Calculated properties

the aqueous cleavage of the Si-O bond of Si(SiH3)3-OH (a cluster model of silicon) by F⁻, 3 further explicit waters, etchant at 1 mol/L, associative path / ωB97M-V/C-PCM//B3LYP-D4 (remark: this method missed its lab check; the change with temperature is unreliable; rough, as its top isn't a saddle) / per-bond log10 TST rate (rate in s⁻¹) for 1 M etchant at T = 80 °C: -0.7
the gas-phase ligand exchange Pt(CH3)3Cp + Al(CH3)3 → Pt(CH3)4 + Al(CH3)2Cp / transition-state theory with Eckart tunneling on ωB97M-V//ωB97X-D3(BJ) (remark: not checked against measurements) / log₁₀ of the rate coefficient in cm³ molecule⁻¹ s⁻¹ at 100 °C in the high-pressure limit: -27.1 / log₁₀ of the rate coefficient in cm³ molecule⁻¹ s⁻¹ at 200 °C in the high-pressure limit: -23.3 / log₁₀ of the rate coefficient in cm³ molecule⁻¹ s⁻¹ at 300 °C in the high-pressure limit: -21.4 / log₁₀ of the rate coefficient in cm³ molecule⁻¹ s⁻¹ at 400 °C in the high-pressure limit: -20.4
reaction Rh(acac)(cod)* → Rh(cyclo[CCH2CH2CHCHCH2CH2CH])(acac)* + H* on Rh(211) precovered with 4.5 Si per nm², 1.78 nm² cell, acac: acetylacetonate, cod: 1,5-cyclooctadiene / RPBE//rev-vdW-DF2 (remark: the clean surface was searched harder than the layer; it binds differently on the clean surface) / ΔΔE_TS (covered − clean, each vs. gas phase): 0.81 eV
hexagonal lanthanum oxide (P-3m1, #164), carbon replacing oxygen, M_tot = 1 μ_B at q = -1, M_tot = 0 μ_B at q = -2 / HISS / total mass-weighted distortion ΔQ (-1/-2): 2.19 amu^½ Å / maximum displacement of any atom between the q = -1 and q = -2 geometries: 0.06 Å
zero-bias MIM junction of FE Hf0.5Zr0.5O2(111) (Pca2_1) with Ru(0001) on both sides, 6 cation planes thick, ordered alloy, hcp Ru strained to fit the film, abrupt single-domain model, polarization counted from cubic fluorite, with Sr in place of all the outermost cations and 1 O removed for each outermost cation at its top interface, polarized toward the top interface / r2SCAN+rVV10 (remark: not checked against measurements) / zero-field Pz of the mid-film structure (cubic fluorite reference): 32.4 μC/cm² / out-of-plane strain at the film center relative to bulk with the same in-plane lattice parameters: 1.1 % / bulk ⟨Δz⟩ (mean out-of-plane polar cation–anion offset): 0.17 Å
migration of the Cl atom deeper into NbSi2 at its Si-terminated (10-12) surface, Cl coverage 1.0 × 10¹⁴ cm⁻², on-surface → subsurface (to 2.15 Å depth), lowest-energy site for each / RPBE on rescaled rev-vdW-DF2 geometries (remark: not checked against measurements; a host atom moved far off its site; a lower route may have been missed) / overall ΔE‡ (no ZPE correction): 6.78 eV
diffusion of the pair of substitutional Al and a vacancy on Si sites along the Σ5 (310)[001] symmetric tilt grain boundary in fluorite NiSi2 / RPBE (remark: not checked against measurements) / segregation energy relative to the same defect in bulk NiSi2 (negative = favourable): 0.20 eV
regular Si–Si bond near the relaxed Si0.75Ge0.25(001)/SiO2 interface, 0.7 Å into the Si0.75Ge0.25 from interface 2, at a site bonded to 1 O + 3 Si, Fermi level at the VBM of Si0.75Ge0.25 / DFT-r2SCAN (remark: one site in one model; not checked against measurements) / relative formation energy at q = 0, referenced to the neutral site as built: 0.00 eV
the reaction CH3CH2I* → CH3CHI* + H* on Ru(0001) precovered with 1.9 (EtCp) per nm², 1.59 nm² cell / rev-vdW-DF2 (remark: not checked against measurements) / reaction energy for separately adsorbed reactants and products: 1.48 eV
amorphous GaZnO_x (Ga/Zn = 5/1), O atom (bonded to 3 Ga; 3.61 Å from the defect) at interstitial H (charge -1; as a hydroxyl; nearest metals Ga at 2.4 Å, Ga at 2.5 Å, Ga at 2.5 Å, Ga at 2.7 Å and Ga at 2.9 Å) / HSE06 on r2SCAN geometries (remark: such values missed their lab check; a learned potential made the glass; metals trap two of the electrons; includes a lasting rearrangement of the glass) / ¹⁷O QCC (C_Q): 5.33 MHz
MoO2Br2* + SiCl3* → MoO2Br* + SiBrCl3* on Mo5Si3(110) (Si termination) / r2SCAN+rVV10//rev-vdW-DF2 (remark: this method puts whole depositions too far uphill) / reaction energy for separately adsorbed reactants and products: 1.01 eV
Ta(CH3)3Cl2* on Al-terminated Al3Ta(110) precovered by CH3* at 7.2 nm⁻², slab cell with a surface area of 1.4 nm² / r2SCAN+rVV10//rev-vdW-DF2 (remark: the same calculation in rev-vdW-DF2 missed its lab check on clean surfaces; the layer has a lower arrangement that the search missed) / ΔE_ads (negative for stable adsorption): -0.46 eV